Calculated properties

We ran AM05 on ZrWV4 (F-43m) and found that its density of states within about 0.2 eV of the Fermi energy is 1.538 states/eV per atom.
When Ru2PdAl2 (Fmm2) is calculated with AM05, the cell volume per atom is 13.5 Å³ per atom.